Simulation summary

alpha-Al2O3, H_O
functional: r²SCAN
remark: may be far off, from a poor partition
Q_Bader(H), q = +1: -0.83 e
Q_Bader(H), q = 0: -0.88 e
Q_Bader(H), q = -1: -0.86 e

V_O–NH complex near the a-SiO2/a-InGaZnO4 interface (model 2), 0.5 angstroms inside the InGaZnO4 (amorphous) from interface 1
functional: HISS
remark: one site in one model; shallow levels aren't counted; the passivant doesn't stay bonded at the defect; includes a wider rearrangement of the stack
equilibrium charge state for E_F = E_VBM of a-InGaZnO4: 4 e
stable charge q with the Fermi energy at the amorphous InGaZnO4 conduction-band edge: 0.00 e

gas-phase dissociation SnHMe → SnH + CH3
functional: ωB97M-V//ωB97X-D3(BJ)
remark: not checked against measurements
BDE at 0 K: 2.31 eV

isolated Pd adatom on clean Ta-terminated θ-TaN(0001)
functional: rev-vdW-DF2
nearest Ta neighbor distance in the transition-state geometry of the most favorable hop: 2.56 Å
elevation above the unadsorbed surface's outermost atom at the activated state of the easiest hop: 2.03 Å
Bader charge at the transition state of the lowest-barrier hop: -0.69 e
absolute Hirshfeld spin moment of the adatom at the saddle point of the easiest hop: 0.00 Bohr magnetons

parallel-stacked bilayer MoS2 along the AbA BcB → AbA CaC sliding path, 4 GPa out-of-plane compression, bottom-to-top site notation, anions capitalized
functional: rev-vdW-DF2
remark: not checked against measurements; sensitive to the choice of valence shells
barrier height along the sliding path: 39.53 meV per unit cell
interlayer sliding barrier per unit area: 4.561 meV/Å²
maximum shear stress along the interlayer sliding path: 1253 MPa

gaseous CrO(OH), name: hydroxooxochromium
functional: CCSD(T)//ωB97X-D3(BJ)
remark: not checked against measurements
vertical IP: 8.89 eV
EA_ad: 1.04 eV

amorphous phase of In-Ga-Zn-O with 2:1:1 cation stoichiometry, In atom (bonded to 5 O at 2.07 to 2.40 Å), quenched, defect-free, sample ID 4
functional: r2SCAN with semicore states
remark: such values missed their lab check, which had only other elements; a learned potential made the glass; the sign means little, as η is near 1
¹¹⁵In NQCC (C_Q): 388 MHz

the aqueous oxidation of the Ge-Si bond of Ge(SiH3)2F-SiH3 (a cluster model of SiGe) by peracetic acid, 3 further explicit waters, etchant at 1 mol/L, multistep oxidation
functional: PBE0-D3(BJ)/SMD//B3LYP-D4
remark: this method missed its lab check; the change with temperature is unreliable; ωB97M-V's barriers for Ge and SiGe are far above those from measured etch rates
log10(k_Eyring/s⁻¹) per bond at 80 °C with 1 mol/L etchant: 0.5

Gd-doped polar orthorhombic ZrO2 (Pca2₁) with Gd on 6.25% of cation sites and charge-compensating vacancies on 1.56% of O sites, (001) film, in-plane biaxial strain +2%, a single quasi-random Zr30Gd2O63 configuration, best (lowest) unconstrained path found for reversing P in 32 f.u.
functional: HSE06 on r2SCAN+rVV10 geometries
remark: 4f levels left out
calculated E_gap (at the transition state): 5.3 eV

gas-phase reaction cyclo[CH(CH2CH3)CH2CH2CH2CH2] → cyclo[CH(CH2)CH2CH2CH2CH2] + CH3
functional: a collision-limit estimate on ωB97M(2)//PBE0-D3(BJ) with Lindemann falloff
remark: not checked against measurements
log10 of an upper bound on the rate constant in s⁻¹ at 300 °C, in 100 Pa of N2: -15.2

bare p(2x2) Si(100) slab with buckled Si–Si dimers, gain peak (mostly the umbrella of CH3 bonded to Si) in the infrared difference spectrum (after less before, reacting groups only, field normal to the surface, 20 cm-1 line width) of the step SiMe3(NMe2) → SiMe3* + NMe2*, 1.2 nm² surface cell
functional: r2SCAN+rVV10
remark: not checked against measurements; this method's intensities are noisy on Si and Ge, and weak ones by twofold or more; the product may have lower forms
integrated absorption intensity A gained per cell, as for one IR line of equal height: 3.4 km/mol

alpha-quartz SiO2 in P3221, Cu on Si's site, charge -1, spin 1, about C2 symmetry, nucleus: O with 2 Si at 1.60 to 1.62 Å, 4.33 Å from the atom with the most spin, mean of 2 alike
functional: HSE
principal component of A(¹⁷O) with the smallest absolute value: -2.36 MHz
principal component of A(¹⁷O) with the second-largest magnitude: -2.47 MHz
¹⁷O HFC principal value A_ii (greatest in magnitude): -4.62 MHz
core correction A_1c to the ¹⁷O Fermi-contact hyperfine coupling: 0.48 MHz

gas-phase reaction MoOBr4 + SiH4 → Mo(O)HBr3 + SiH3Br
functional: PBE0-D3(BJ)
magnitude of the imaginary frequency at the transition state: 104 1/cm
breaking Si-H bond length in the transition state: 1.649 Å
breaking Mo-Br bond length in the transition state: 2.669 Å
forming Mo-H bond length in the transition state: 1.766 Å
forming Br-Si bond length in the transition state: 2.662 Å

Cu monomer on bare TaC(100), prior to any reaction with the substrate
functional: RPBE
remark: the same calculation in r2SCAN+rVV10 missed its lab check
energy released on adsorbing a free atom from vacuum (positive if exothermic): 1.76 eV

the aqueous cleavage of the Si-O bond of Si(CH3)(OH)2-OSiH3 (a cluster model of a low-k organosilicate) by NH2OH (by its O), 3 further explicit waters, etchant at 1 mol/L, associative path
functional: ωB97M-V/SMD//B3LYP-D4
remark: this method missed its lab check
Gibbs free energy of activation ΔG‡ at 25 °C for the greatest climb from the reactants or any previously reached minimum: 98.9 kJ mol⁻¹
log10(k_Eyring/s⁻¹) per bond at 25 °C with 1 mol/L etchant: -4.5
log_10 of the second-order transition-state theory rate constant per bond in M⁻¹ s⁻¹ (25 °C, dilute limit): -4.5

1T-ZrSe2 (monolayer, free-standing), defect: Cl adatom
functional: HSE
remark: depends on the cell's size; one charge is never the lowest in HSE06 (negative U); such values missed their lab check
(+/0) defect level above the top of the valence band: 0.45 eV
(+/0) defect level below the bottom of the conduction band: 0.76 eV
defect level ε(+1/0) with respect to the vacuum level: -5.73 eV

pristine W(110), trichloro(cyclopentadienyl)hafnium adsorbed on a full inhibitor layer of acetylacetone (enol) (bound by Hacac → C5H7O2* + ½ H2; 2.7 per nm²), less one molecule per cell,, surface cell area 1.48 nm²
functional: optB88-vdW//r2SCAN+rVV10
remark: not checked against measurements
molecular E_ads, negative for exothermic adsorption: -2.14 eV

aqueous cleavage of the Si-F bond of Si(OSiH3)2(OH)-F (a cluster model of fluorinated SiO2) by acid hydrolysis with H3O⁺, 3 additional explicit water molecules, 1 M etchant, associative mechanism
functional: ωB97M-V/SMD//B3LYP-D4
remark: this method missed its lab check; probably too high, as the hydronium must stay beside the bond
ΔE_el(separated reactants → reactant complex): -33.4 kJ mol⁻¹
electronic energy of the first transition state (Si-O bond formation) relative to the separated reactants: -5.7 kJ mol⁻¹
E_elec rel. to isolated reactants (INT, adduct): -17.1 kJ mol⁻¹
ΔE(TS2, Si–F cleavage + H transfer) vs. separated reactants: 37.6 kJ mol⁻¹
product complex (PC) electronic energy relative to infinitely separated reactants: -3.5 kJ mol⁻¹

amorphous In2O3, In atom (neighbours O at 2.09, 2.15, 2.21, 2.30 and 2.49 Å; H at 1.75 Å; nearest metal In at 3.12 Å; 1.75 Å from the defect) at interstitial H (charge -1; as H on metal; nearest metals In at 1.8 Å, In at 2.3 Å, In at 2.5 Å, In at 2.5 Å and In at 3.2 Å)
functional: LAK ΔSCF on r2SCAN geometries
remark: not checked against measurements; a learned potential made the glass; usually not the lowest form at this charge; without the cell's charged background, about 0.2 eV higher per unit of positive charge
In 3d core-level shift (CLS) from the mean In binding energy in the pristine film: -0.27 eV

Pca2_1 ZrO2 (001) slab in vacuum (6 cation layers), polar c axis, +1.5% in-plane biaxial strain, 1 OH⁻ on the P+ face and 1 H⁺ on the P− face per 27 Å²
functional: HSE06 on r2SCAN+rVV10 geometries
remark: not checked against measurements
specific surface energy (mean of both faces, relative to the equally strained crystal and free H2O at 0 K): 1.2 J/m^2
energy relative to the bulk monoclinic (P21/c) phase without strain and free H2O at 0 K: 419.0 meV per cation
bulk energy change from the unstrained monoclinic (P21/c) phase to the parent crystal at the slab's strain: 86.6 meV per cation

Y-doped polar orthorhombic Hf0.5Zr0.5O2 (Pca2₁) with Y on 6.25% of cation sites and charge-compensating vacancies on 1.56% of O sites, single-domain (111) epitaxial film at +2% in-plane biaxial strain, single Hf15Zr15Y2O63 SQS, 1 ∥ long axis, 3 ∥ polarization defined relative to the fluorite phase
functional: DFT-LDA
remark: not checked against measurements
stiffness tensor element c11: 341 GPa
stiffness tensor element c22: 378 GPa
stiffness tensor element c33: 373 GPa
stiffness tensor element c23: 122 GPa
stiffness tensor element c13: 105 GPa
stiffness tensor element c12: 132 GPa

amorphous Si3N4 with surface densities of 4.3 NH2 and 4.3 NH per nm², reaction N-H* + MoCl5 → N-MoCl4* + HCl at a full inhibitor layer of butylamine (bound by BuNH2 → C4H11N*; 1.7 per nm²), less one molecule per cell,, surface cell area 1.16 nm²
functional: HSE06-D3(BJ)//r2SCAN+rVV10
remark: not checked against measurements; its edge-sharing tetrahedra may be unusually reactive; its electronic state is in doubt; one patch of a glass that a learned potential made; the slab has a lower form
adsorbed-product state energy with respect to the isolated reactants: -1.89 eV

gas-phase reaction BCl2(NHMe) → BHCl2 + HN=CH2
functional: ωB97M(2)//PBE0-D3(BJ)
remark: not checked against measurements
ΔrH(298 K): 243.2 kJ mol⁻¹

SiH decomposition (SiH* → H* + Si*) over Br-modified Mo(110) with 6.2 Br adatoms per nm², supercell area of 1.12 nm²
functional: r2SCAN+rVV10//rev-vdW-DF2
remark: the same calculation in rev-vdW-DF2 missed its lab check on clean surfaces' barriers
transition-state energy relative to the adsorbed reactant: 0.56 eV
reverse activation barrier from the separately adsorbed products: 0.67 eV
transition-state destabilisation relative to the clean surface, both energies referenced to the gas (positive = less stable): 0.66 eV

CH2N adsorbed on Ni/Si-terminated NiSi(010) (axes b < a < c)
functional: r2SCAN+rVV10//rev-vdW-DF2
remark: the same calculation in rev-vdW-DF2 missed its lab check
E_form (ref. CH4(g), NH3(g), H2(g)): 0.94 eV

wurtzite AlN with 8.33% Y on the cation sublattice, the Y atoms filling neighboring basal planes in turn, Al44Y4N48 cell at its equilibrium lattice parameters
functional: DFT-LDA
c-axis longitudinal speed of sound under open-circuit conditions: 9.92 km/s

amorphous indium gallium oxide with an atomic In:Ga ratio of 1:1, metal with a share of the trapped electrons at an O vacancy (charge 0)
functional: r²SCAN
remark: such values missed their lab check; a learned potential made the glass; some sites may ionize in a larger cell; some sites aren't minima in HSE06; some sites include a lasting rearrangement of the glass
mean absolute ⁷¹Ga quadrupolar coupling constant C_Q over 14 sites where that atom is Ga: 20.1 MHz
⁷¹Ga nuclear quadrupole coupling constant C_Q (smallest absolute value, 14 sites with Ga in that position): 12.7 MHz
largest magnitude of the ⁷¹Ga quadrupole coupling constant C_Q over 14 sites where the metal is Ga: 38.7 MHz
1σ site-to-site scatter of the unsigned ⁷¹Ga quadrupole coupling C_Q (e²qQ/h) for 14 sites where the atom in question is Ga: 6.5 MHz
size of the quadrupole coupling C_Q of ⁷¹Ga (mean over the 11 sites where it's bonded to 3 O): 21.2 MHz
size of the quadrupole coupling C_Q of ⁷¹Ga (mean over the 3 sites where it's bonded to 4 O): 16.1 MHz

Mg-doped polar orthorhombic Hf0.5Zr0.5O2 (Pca2₁) with Mg on 3.12% of cation sites and charge-compensating vacancies on 1.56% of O sites, (001)-oriented film at 0% biaxial strain, single Zr16Hf15MgO63 special quasirandom structure
functional: GGA-PBEsol
remark: not checked against measurements
a-axis length: 5.234 Å
b: 5.033 Å
lattice parameter c: 5.068 Å

reaction Si(CH3)3(N(C(CH3)(NCH3))(CH3))* → Si(CH3)2(N(C(CH3)(NCH3))(CH3))* + CH3* on Cu(111)
functional: harmonic transition-state theory on RPBE//rev-vdW-DF2
log10 k_b (s⁻¹ per site, unit coverages) at 300 °C: -1.5
common logarithm of the reaction probability per molecule striking the surface from the gas at 300 °C: -33.8

the gas-phase dissociative ionization e⁻ + InH3(PH3) → InH3 + PH3⁺ + 2 e⁻
functional: CCSD(T)//ωB97X-D3(BJ)
remark: not checked against measurements
thermochemical threshold at 0 K: 10.20 eV

gas-phase reaction Zn(OEt)2 → ZnH(OEt) + MeCHO
functional: r2SCAN-D4//PBE0-D3(BJ)
remark: not checked against measurements
ΔrH(298 K): 82.5 kJ mol⁻¹

C15 HfMo2
functional: TASK
remark: not checked against measurements
Fermi surface area (both spin channels included): 25.1 Å⁻²
average Fermi velocity: 6.97 ×10⁵ m/s
electronic density of states at the Fermi energy, N(E_F): 0.441 states/(eV atom)